DFT results

With transition-state theory on r²SCAN+rVV10, we obtain for a single ruthenium adatom at a close-packed step of Pt(100) (remark: this method missed its lab check on barriers; the prefactor is assumed, and may be tenfold off) a frequency per pathway of exchange descent at the step edge at 25 °C of 5.7 s⁻¹, a frequency per pathway of exchange descent at the step edge at 100 °C of 1300 s⁻¹, a frequency per pathway of exchange descent at the step edge at 250 °C of 650000 s⁻¹ and a frequency per pathway of exchange descent at the step edge at 400 °C of 2e+07 s⁻¹.

Calculations on one adsorbed Al atom at a B-type step (triangular microfacet) of Al(111) with an alternating Al–Zn step edge with transition-state theory on RPBE with r²SCAN+rVV10's prefactor (remark: the same calculation in r2SCAN+rVV10 missed its lab check on barriers; the adatom is metastable, as it's lower once it enters or rearranges the surface; the added element's arrangement is assumed; the prefactor is assumed, and may be tenfold off) yield a frequency per pathway of exchange descent at the step edge at 25 °C of 1.7e+09 s⁻¹, a frequency per pathway of exchange descent at the step edge at 100 °C of 7.9e+09 s⁻¹, a frequency per pathway of exchange descent at the step edge at 250 °C of 4.5e+10 s⁻¹ and a frequency per pathway of exchange descent at the step edge at 400 °C of 1.2e+11 s⁻¹.